HSE06-D3(BJ)//r2SCAN+rVV10 predicts that the reaction Al* + F* + Sn(acac)2(g) → Al(acac)* + SnF(acac)(g) at a top Al atom (originally bonded to 3 F and 3 O) on fluorinated α-Al2O3(0001), θ(F) = 10.2 nm⁻² (restructured surface, 1.37 nm² supercell) (remark: not checked against measurements; the starting site has a lower form; the surface has many rebuilt forms, and lower ones may exist) has a ligand uptake energy (negative = exothermic) of -1.94 eV.
RPBE//r2SCAN+rVV10 predicts that the reaction Hf* + F* + Si(CH3)3(OCH3)(g) → Hf(OCH3)* + SiF(CH3)3(g) at a top Hf atom (originally bonded to already come out onto the surface, 6.3 Å from its site, and has 6 F) on F-covered monoclinic HfO2(-111), 18.3 F atoms/nm² (restructured surface, 1.31 nm² supercell) (remark: not checked against measurements; includes a rearrangement of the surface; the surface has many rebuilt forms, and lower ones may exist; the surface is metastable, as it has a lower form) has a ligand uptake energy (negative = exothermic) of 0.82 eV.